Calculated properties

calcium platinum silicide CaPtSi in P213
functional: LDA
density of states N(E) averaged over approximately E_F ± 0.4 eV: 0.314 states/eV per atom

tantalum niobium carbide TaNb9C5 in P3m1, boron on the carbon site (site 2 of 5), 20% B
functional: GGA-PBEsol
density of states N(E) averaged over approximately E_F ± 0.4 eV: 0.543 states/eV per atom